Simulation summary

| formula | case | functional | remark | thermochemical threshold at 0 K [eV] |
|---|---|---|---|---|
| the gas-phase ion-pair formation e⁻ + Ru(CO)3(NCMe) → Ru(CO)2(NCMe)⁻ + CO⁺ + e⁻ | NCMe: acetonitrile | ωB97M-V//ωB97X-D3(BJ) | not checked against measurements | 15.04 |
| gas-phase EI fragmentation pathway CH₂FCF₂ + e⁻ → CH₂FCF + F⁺ + 2e⁻ | parent molecule: 1,1,2-trifluoroethyl radical | B2GP-PLYP-D3(BJ)//ωB97X-D3(BJ) | not checked against measurements | 22.00 |
| the gas-phase dissociative electron attachment e⁻ + SiCl(OSiH3) → SiCl + SiH3O⁻ | - | CCSD(T)//ωB97X-D3(BJ) | not checked against measurements | 2.27 |
| gas-phase dissociative ionization e⁻ + CuH(dmap) → CuH + dmap⁺ (rearranged) + 2 e⁻ | dmap: 1-dimethylamino-2-propoxo | r²SCAN-D4//ωB97X-D3(BJ) | not checked against measurements | 7.93 |